Calculated properties

crystal; space group; case; method; remark; result
tetragonal ordered AlSb0.5As0.5; #115; Mn_i center, chemically ordered alloy, elemental reservoirs (Δμ_i = 0 for all species); r2SCAN+rVV10 with HSE06 band edges; "a lower state may be missing; not checked against measurements"; "defect formation energy at mid-gap 1.21 eV; energetically most favorable charge state, Fermi level halfway between VBM and CBM 2 e"
NbF5(ads) → NbF4(ads) + F(ads) on Si-terminated NbSi2(10-12), N(CH3)2-precovered at 3.3 nm⁻²; -; surface cell area 1.53 nm²; harmonic transition-state theory on RPBE//rev-vdW-DF2; "the surface itself rearranges; an adsorbed state may be short-lived; the search may have missed a lower arrangement of the layer; may be too fast, as any rise to the separated fragments isn't counted; the reactant is unbound in this method, so this means little"; "lg(k_fwd/s⁻¹) at 200 °C 12.7; lg(k_fwd/s⁻¹) at 300 °C 12.7; lg(k_fwd/s⁻¹) at 400 °C 12.7"